| Crystal | Method | Result |
|---|---|---|
| H2FSi-OH molecule | MP2 (Psi4) | Si-O bond energy 5.891 eV; reaction energy with a CF radical -2.457 eV |
| H2(H3C)Si-OSiF3 molecule | CCSD(T) at the basis limit | Si-O bond energy 6.160 eV; reaction energy with an F atom -0.551 eV |
| (HO)3Si-OCH3 molecule | OrbMol (a learned potential, on PBE0 structures) | Si-O bond energy 5.315 eV; reaction energy with a CF radical -3.138 eV |
| H3Si-OSiF3 molecule | ωB97M-V (PySCF, def2-TZVPD) | Si-O bond energy 5.851 eV; reaction energy with an F atom -0.595 eV; reaction energy with a CF radical -0.968 eV |
| H2(HO)Si-OH | OrbMol (a learned potential, on PBE0 structures) | Si-O bond energy 5.602 eV; reaction energy with an F atom -0.995 eV |
| (HO)3Si-OSiH3 molecule | B3LYP-D4 (Psi4) | Si-O bond energy 5.846 eV; reaction energy with an F atom -0.986 eV |
| H2(H3C)Si-OSi(OH)3 molecule | MP2 (PySCF) | Si-O bond energy 6.146 eV; reaction energy with an F atom -0.667 eV |
| F3Si-OCH3 molecule | MP2 (PySCF) | Si-O bond energy 5.716 eV; reaction energy with an F atom -1.495 eV |